Computed values

We ran PET-OMat-S (machine-learned potential) on tetragonal Hf5Ni4Ge in P4/mmm, No. 123 and found that its V/N is 16 Å^3/atom.